## OH- and H-passivated Si(100)-2×1 with one of each per dimer, lined up on opposite sides of the dimer row, reaction O-H* + O-Zr(C5H5)(NMe2)2* → (O)2Zr(C5H5)(NMe2)* + HNMe2 (later ligand exchange; following O-H* + ZrCp(NMe2)3 → O-Zr(C5H5)(NMe2)2* + HNMe2; the grafted Zr is bonded to one O of the surface), in-plane supercell area of 1.18 nm²
rev-vdW-DF2//r²SCAN+rVV10 results
remark: r2SCAN+rVV10 missed its lab check on barriers; may be largely strain
E_a: 0.29 eV
reverse energy barrier from the product state before desorption: 0.81 eV
overall E_a (max. rise from any state to a later state, incl. desorption): 0.56 eV

## MgO (Fm-3m), Li on Mg's site next to N on O's site, charge 0, spin 1, about C2v symmetry, nucleus: O with 6 Mg at 2.09 to 2.13 Å, 2.96 Å from the atom with the most spin, mean of 4 alike
HSE06 results
remark: the sign means little, as η is near 1
¹⁷O quadrupole coupling constant: -0.52 MHz
asymmetry of the EFG tensor: 1

## α-quartz SiO2(10-10) surface with 7.6 vicinal Si-OH groups per nm², etch step (*O)2SiF2 + HF(g) + NH3(g) → (*O)SiF3 + *OH + NH3(g) (HF breaking the Si-O back bond, with NH3 as the proton's relay; once the site has reacted with 1 HF), simulation cell of 1.31 nm²
rev-vdW-DF2//r²SCAN+rVV10 results
remark: r2SCAN+rVV10 missed its lab check on barriers; a better way to the gas may need less; a lower path may exist; a proton is already shared or passed in the adsorbed state
overall E_a (max. rise from any state to a later one, incl. desorption): 1.66 eV

## Rh(EtCp)(chd) adsorbed on Rh(211) precovered with 11.2 H per nm², 1.78 nm² cell, chd: 1,3-cyclohexadiene
rev-vdW-DF2 results
shortest Rh-Rh bond length at the adsorbate/surface interface: 2.70 Å
minimum adsorbate–surface C–Rh distance: 2.13 Å
d_max(C-C) within the adsorbate: 1.53 Å
max. Rh-C bond length (adsorbate): 2.30 Å

## a free-standing (101) film of 6 cation layers cut from tetragonal (P42/nmc) Hf0.5Zr0.5O2, indexed on a 3.6 × 3.6 × 5.2 Å cell, Hf and Zr in alternate planes, with 2 H2O taken up on each face, doped with 2 N for O and 1 O vacancy per 45 Å² cell, dopants in the middle layers
r²SCAN+rVV10 results
remark: not checked against measurements; sensitive to the arrangement of H; its sign can depend on which middle layer the dopants took
doping-induced change in the work function difference between faces (initially higher vacuum-level face minus initially lower): -0.62 eV

## [MoO2(C4H4O5)(OH)(H2O)]⁻ anion in water, distorted octahedral, singlet, ligand bound by 1 alcohol O and 1 carboxyl O, protonated at carboxyl O; ligand, in any protonation state: L-malate
B3LYP-D4/C-PCM with no outer waters results
largest harmonic wavenumber: 3806 cm-1

## NbB2 (niobium diboride) (P6/mmm), Sb at an interstitial site (Sb_i)
r2SCAN results
remark: not checked against measurements; the ideal crystal is unstable in this method; it pushes an atom of B off its site
dissolution energy of Sb, referenced to bulk Sb: 13.83 eV

## layered hexagonal AlN doped with 8.33 cat% Y, held flat, wz (0001) in-plane lattice, ε_∥ = -3%, 1 SQS, Al44Y4N48
LDA results
remark: not checked against measurements
lattice parameter a: 3.055 Å
c lattice parameter: 5.498 Å

## interstitial B near the interface of HfO2/SiO2 on Si(001) (model 2), 0.0 Å into the amorphous SiO2 from interface 3, the second interface of SiO2 with HfO2, bonded to 2 O at charge +3, bonded to 2 Hf + 1 O at charge -1
HSE06 results
remark: one site in one model; one charge is only metastable; includes a wider rearrangement of the stack; the defect moves or rebonds away from this site; not converged with the cell's size; its depth differs with its charge; this method missed its lab check; includes rebonding
ΔQ (+1/0): 29.7 amu^½ Å

## zinc-blende gallium monophosphide (F-43m), Ga vacancy next to O on the P site (V_Ga–O_P), charge -1, spin 1/2, about C1 symmetry, nucleus: P with 4 Ga at 2.36 to 2.41 Å, 3.97 Å from the atom with the most spin
PBEsol on HSE06 geometries results
remark: the isotropic part lacks core polarization; in a test radical the isotropic part was over 25% off the all-electron value
A_iso(³¹P): 32.1 MHz
anisotropic part of the ³¹P hyperfine tensor, (A∥ − a_iso)/2: 15.8 MHz

## Ge (germanium) (Fd-3m), ordered alloy formed by replacing 1 out of every 16 Ge atoms with Se, charge-neutral Ge15Se cell with F-43m symmetry, sheared on the (111) plane in the [11-2] direction, remaining stresses relaxed to zero
r2SCAN results
remark: on a k-mesh that may miss the band edges
theoretical HOMO–LUMO gap under 17.5% shear strain (zero if the impurity introduces free carriers): 0.00 eV
theoretical HOMO–LUMO gap under 21% shear strain (zero if the impurity introduces free carriers): 0.00 eV
theoretical HOMO–LUMO gap under 24.5% shear strain (zero if the impurity introduces free carriers): 0.00 eV
theoretical HOMO–LUMO gap under 28% shear strain (zero if the impurity introduces free carriers): 0.00 eV
theoretical HOMO–LUMO gap under 31.5% shear strain (zero if the impurity introduces free carriers): 0.00 eV
theoretical HOMO–LUMO gap under 35% shear strain (zero if the impurity introduces free carriers): 0.00 eV

## NH2- and NH-covered beta-phase Si3N4(0001) (6.0 and 6.0 per nm², respectively), N atom (in a molecule with no bond to the surface; bonded to 2 C and Hf; accepting an H bond from N; one of 4 alike) of intact adsorbed Hf(NMe2)4, coverage 0.67 × 10¹⁴ cm⁻²
r²SCAN ΔSCF on r²SCAN+rVV10 geometries results
remark: its lab check passed, but had no case like this
BE(N 1s) relative to E_vac of the surface prior to adsorption (single-line experimental calibration): 402.26 eV
N 1s BE shift from the substrate signal: 1.84 eV
N 1s XPS shift due to initial-state effects, measured from the substrate's own peak: 1.48 eV
relaxation contribution to the N 1s chemical shift with respect to the substrate peak: 0.36 eV

## wurtzite GaN (P63mc), In on Ga's site next to a vacancy of Ga, charge -2, spin 1/2, about Cs symmetry, nucleus: N with 3 Ga at 1.85 to 1.86 Å, 3.41 Å from the atom with the most spin, mean of 2 alike
PBEsol on HSE06 geometries results
¹⁴N Fermi contact hyperfine constant: 7.24 MHz
¹⁴N anisotropic hyperfine constant b (A∥ = a + 2b): 5.59 MHz
¹⁴N NQCC: -1.58 MHz
local spin population from Voronoi analysis: 0.122 electrons

## amorphous indium zinc oxide with an atomic In:Zn ratio of 1:5, O atom (bonded to 1 In and 3 Zn; 3.67 Å from the defect) at an O vacancy (charge +2; the missing O was bonded to 4 Zn; nearest metals Zn at 1.9 Å, Zn at 1.9 Å, Zn at 2.1 Å, Zn at 2.3 Å and Zn at 3.4 Å)
r2SCAN results
remark: not checked against measurements; a learned potential made the glass; includes a lasting rearrangement of the glass; without the cell's charged background, about 0.2 eV higher per unit of positive charge; with the core hole its sign may differ
O 1s BE shift (initial state only) vs. mean O BE of the defect-free film: 0.14 eV
O 1s BE shift (initial state only, same atom, defective minus pristine): 0.39 eV

## polar orthorhombic (Pca21) Hf0.5Zr0.5O2 with Ca on 6.25% of the cation sites and compensating vacancies on 3.12% of the O sites, (111) film at -2% biaxial strain, one quasi-random Hf15Zr15Ca2O62 cell, uniform polarization reversal with the polar and spacer layers swapping roles
PBEsol results
remark: the same calculation in r2SCAN+rVV10 missed its lab check; real films switch at far lower fields
E_c,int from the path's maximum slope, forward direction: 9.1 MV/cm
intrinsic coercive field for backward switching, from the steepest slope of the energy path: 3.3 MV/cm

## Hf_Ta in a-Cu50Ta50, site-averaged
RPBE on r²SCAN geometries results
remark: not checked against measurements; a learned potential made the glass; only 1 site gave a value; sites were chosen for an easy hop of the host's atom
E_b(solute–V_Ta), neighbouring pair, positive for attraction: 0.70 eV
E_m into a neighbouring V_Ta: 0.16 eV

## HF-dosed fluorinated α-Al2O3(0001), 15.3 bridging F/nm² before dosing and 2.9 HF/nm² adsorbed, surface area of 1.37 nm² per cell
HSE06//r²SCAN+rVV10 results
remark: a rebuilt layer, which a real surface needn't reach
ΔV_vac relative to the unmodified surface, referenced to the bulk-like potential in the slab interior: -0.10 eV

## Pt (platinum) (Fm-3m), Rh substitutional (Rh_Pt)
PBEsol results
remark: this method missed its lab check
defect relaxation volume: -1.5 Å3
formation energy sensitivity to equibiaxial tensile strain in the (111) plane, ∂E_form/∂ε: 21 meV/%
strain derivative of the defect formation energy under uniaxial tension along [100]: 5 meV/%

## monoclinic hafnium(IV) oxide (P21/c), O vacancy next to C on the O site (V_O–C_O), first O site 4-coordinate by Hf, mean 2.20 Å, second O site 3-coordinate by Hf, mean 2.08 Å, spin-only moments 0 μB (charge +2) and 1 μB (charge +1), charge +1 in a higher-lying local minimum
HSE06 results
remark: it has rearranged away from the named sites; one charge is never the lowest (negative U)
ΔQ (+2/+1): 5.05 amu^½ Å
max. atomic displacement, +2/+1: 0.66 Å

## wurtzite AlN (P63mc), Hf on Al's site next to Sc on Al's site, charge -1, spin 1, about Cs symmetry, nucleus: Al with 4 N at 1.84 to 1.89 Å, 3.24 Å from the atom with the most spin, mean of 2 alike
r²SCAN on HSE06 geometries results
²⁷Al quadrupolar coupling constant: 2.66 MHz
local spin population from Voronoi analysis: 0.011 electrons

## hafnon (hafnium(IV) silicate), O vacancy next to antisite Si on the Hf sublattice (V_O–Si_Hf), charge +1, spin 1/2, about Cs symmetry, nucleus: O with 1 Si at 1.62 Å and 2 Hf at 2.12 to 2.28 Å, 1.62 Å from the atom with the most spin, mean of 2 alike
HSE06 results
remark: this charge is never the stable one
isotropic part of the ¹⁷O hyperfine tensor: -34.0 MHz
¹⁷O anisotropic hfi parameter (A∥ − a)/2: -9.39 MHz
¹⁷O quadrupole coupling constant: -3.08 MHz
asymmetry of the EFG tensor: 0.74
local spin population from Voronoi analysis: 0.055 electrons
l = 0 projected spin population in the atom's PAW sphere: 0.004 electrons

## Te_Se/V_Se complex (vacancy on the opposite side of the layer) in free-standing monolayer 2H-WSe2
rev-vdW-DF2 results
remark: such values missed their lab check
E(0/-) - E_VBM: 1.49 eV
E_CBM - E(0/-): 0.11 eV
vacuum-referenced (0/-1) charge transition level: -3.82 eV

## gaseous GaCl(NH2), name: amidochlorogallium
binary-encounter-Bethe (BEB) theory on Hartree-Fock orbitals with an ωB97M-V threshold results
remark: this method missed its lab check
peak electron-impact TICS: 8.62 Å²

## MgZn3Se4 (P-43m), Li on Mg's site, an ordered alloy, in the growth that favours it most, with chemical potentials relative to the elements of -2.13 eV for Li and -2.91 eV for Mg
r²SCAN with HSE06 band edges results
remark: not checked against measurements
charge-state +1 formation energy (E_F at the VB maximum): 0.97 eV
charge-state -1 formation energy (E_F at the VB maximum): 1.37 eV
energy of defect formation with the Fermi level at the gap centre: 0.05 eV

## amorphous GeS2, one triplet O2 molecule, at one cell's bottleneck, in a ring of 9 Ge and 9 S atoms, centred 2.48 Å from the nearest atom of the undisturbed glass, closest contact O to S 3.00 Å
r²SCAN on r²SCAN+rVV10 geometries results
remark: not checked against measurements; a learned potential made the glass; the search can miss sites where the gas takes an electron or reacts; the top is approximate, as no saddle converged
permeation barrier (highest point on the lowest-barrier path through the glass, relative to the free gas): 0.34 eV
diffusion activation energy E_D (maximum along the most favourable pathway through the glass, measured from the most stable site): 0.43 eV

## 4H-SiC(0001), with one OH on each top Si atom, reaction O-H* + AlMe3 → O-AlMe2* + CH4 (first ligand exchange), in-plane supercell area of 0.98 nm²
rev-vdW-DF2//r²SCAN+rVV10 results
remark: r2SCAN+rVV10 missed its lab check on barriers; a lower path may exist; on the hexagonally stacked one of this polytype's two terraces
intrinsic activation energy (adsorbed state to transition state): 0.41 eV
TS energy relative to isolated reactants: -0.26 eV
reverse energy barrier from the product state before desorption: 2.15 eV
overall E_a (max. rise from any state to a later state, incl. desorption): 0.41 eV

## HfN (hafnium(III) nitride) (Fm-3m), suspended (100)-oriented film, 2.25 nm in thickness,, number of atomic layers N = 10
r2SCAN results
density of states at the Fermi level: 0.293 states/(eV atom)

## m-zirconium(IV) oxide, Tc on the Zr site (Tc_Zr), charge -1, spin 1, about C1 symmetry, nucleus: O with 3 Zr at 2.13 to 2.25 Å and 1 Tc at 2.22 Å, 2.22 Å from the atom with the most spin
HSE06 results
isotropic part of the ¹⁷O hyperfine tensor: -5.77 MHz
¹⁷O anisotropic hfi parameter (A∥ − a)/2: -1.92 MHz
¹⁷O quadrupole coupling constant: -1.47 MHz
asymmetry of the EFG tensor: 0.62
local spin population from Voronoi analysis: 0.027 electrons
l = 0 projected spin population in the atom's PAW sphere: 0.001 electrons

## elementary step AlCl3* → AlCl2* + Cl* on Al3Ti(110) (Al termination) with CH3 pre-adsorbed at 8.6 per nm², in-plane cell area 1.4 nm²
RPBE//rev-vdW-DF2 results
remark: the layer has a lower arrangement that the search missed; the barrier may be far too high, as the path may not begin at the reactant's lowest pose; the surface itself rearranges; counts from the reactant's rearranged layer; the top may be too high, as its layer is in a higher form than the reactant's; the layer is metastable; only an estimate, as no saddle converged
energy of the activated complex relative to the reactant in the gas phase: 3.50 eV

## CaF2 (calcium difluoride) (Fm-3m), Ge hopping between interstitial positions, path: the lowest for long-range travel, charge +2
r2SCAN results
remark: depends on the cell's size; not checked against measurements
lowest eigenvalue of the saddle-point elastic dipole tensor relative to the orientation-averaged ground state (positive for lattice expansion): 2.2 eV
intermediate principal value of the saddle-point elastic dipole tensor relative to the orientation-averaged ground state (positive = expansive): 11.9 eV
ΔP_max, largest principal elastic dipole of the transition state after subtracting the orientation-averaged ground-state dipole (positive for dilatation of the crystal): 14.3 eV

## amorphous gallium zinc oxide with an atomic Ga:Zn ratio of 1:2, O atom (bonded to 3 Ga; 2.82 Å from the defect) at an O vacancy holding one H (charge +1; as H on metal; the missing O was bonded to 2 Ga and 1 Zn; nearest metals Ga at 2.1 Å, Zn at 2.3 Å, Ga at 2.4 Å, Ga at 3.0 Å and Zn at 3.2 Å)
r2SCAN results
remark: such values missed their lab check; a learned potential made the glass; includes a lasting rearrangement of the glass
¹⁷O quadrupole coupling constant (C_Q): 6.21 MHz
asymmetry η_Q of the quadrupole coupling tensor: 0.84

## Al2O3 film on the As-terminated In0.5Ga0.5As(001) substrate, As atom (bonded to 1 Ga at 2.42 Å, 2 Al at 2.45 to 2.63 Å and 1 In at 2.63 Å; 3.7 Å from the defect's centre; 1.0 Å into the In0.5Ga0.5As from the interface) at a regular As-As bond with added F (charge -1; 0.2 Å into the In0.5Ga0.5As from the interface) in a stack
r²SCAN ΔSCF on HSE06 geometries results
remark: atoms' shifts narrowly missed their lab check; one small model of the interface; the alloy is an ordered stand-in; the passivant doesn't stay bonded at the defect
ΔBE(As 3d) vs. the interior average of defect-free In0.5Ga0.5As: -0.70 eV